Computed values

- CuPuH2Cl8 (P-1): r2SCAN+rVV10 Cu atomic magnetic moment μ(Cu) -0.58 Bohr magnetons, Pu atomic magnetic moment μ(Pu) 3.87 Bohr magnetons
- Co3PdTi4 (R-3m): DFT (r2SCAN) Pd atomic magnetic moment μ(Pd) -0.09 Bohr magnetons
- GeLi2PaSe4 (P2/m): DFT (r2SCAN) Pa atomic magnetic moment μ(Pa) 0.81 Bohr magnetons
- FrCeS2 (P63/mmc): r2SCAN+rVV10 Ce atomic magnetic moment μ(Ce) 0.99 Bohr magnetons
- GaNiPdRh (F-43m): DFT (r2SCAN) Ni atomic magnetic moment μ(Ni) 0.87 Bohr magnetons, Rh atomic magnetic moment μ(Rh) 0.24 Bohr magnetons, Pd atomic magnetic moment μ(Pd) 0.05 Bohr magnetons
- Co6FeMo (P4/mmm): DFT (r2SCAN) Mo atomic magnetic moment μ(Mo) -0.44 Bohr magnetons, Fe atomic magnetic moment μ(Fe) 3.05 Bohr magnetons
- Nb3MnFe8 (R3m): DFT (r2SCAN) Mn atomic magnetic moment μ(Mn) 3.68 Bohr magnetons
- Co4CuTa (F-43m): DFT (r2SCAN) Ta atomic magnetic moment μ(Ta) -0.44 Bohr magnetons, Co atomic magnetic moment μ(Co) 1.67 Bohr magnetons, Cu atomic magnetic moment μ(Cu) -0.05 Bohr magnetons
- GaLa2Ni3 (P63/mmc): DFT (r2SCAN) La atomic magnetic moment μ(La) -0.03 Bohr magnetons
- CeN4NpSr2 (P2/m): DFT (r2SCAN) Ce atomic magnetic moment μ(Ce) 0.10 Bohr magnetons, Np atomic magnetic moment μ(Np) 2.65 Bohr magnetons
- BaSrIn (C2/m): DFT (r2SCAN) In atomic magnetic moment μ(In) 0.05 Bohr magnetons
- BaSr8 (I4/mmm): DFT (r2SCAN) Ba atomic magnetic moment μ(Ba) 0.05 Bohr magnetons